LuOI (P4/nmm, #129) / r²SCAN / m*_DOS,e 4.84 mₑ / electron effective mass in the lightest direction 1.55 mₑ / m*e along the heaviest axis 4.89 mₑ / interband spacing to the next-higher band at the electron band edge 0.00 eV / hole DOS mass 3.56 mₑ / hole effective mass in the lightest direction 0.47 mₑ
LiSbTeO6 (R3) / r²SCAN / m*_DOS,e 0.54 mₑ / electron effective mass in the lightest direction 0.43 mₑ / m*e along the heaviest axis 0.64 mₑ / hole DOS mass 10.78 mₑ / hole effective mass in the lightest direction 3.07 mₑ / maximum eigenvalue of the hole effective-mass tensor 4.99 mₑ